CdPbTe₂ (space group R3̄m), (112̄0) surface, d_slab = 11.2 Å by RPBE => electron affinity (EA) 4.31 eV
ordered MoS₀.₅Se₁.₅ (space group P2/m), freestanding sheet, 3L by PBE+D3(BJ) (remark: doubtful) => electron affinity (EA) 3.96 eV
ordered Sc₀.₈Al₀.₂N (space group Immm), (0 1 0) surface, d_slab = 8.9 Å by GGA-PBEsol => electron affinity (EA) 3.44 eV
MoReS₂Te₂ (space group Imm2), (1 1 0) surface, d_slab = 10.1 Å by GGA-PBEsol => electron affinity (EA) 4.57 eV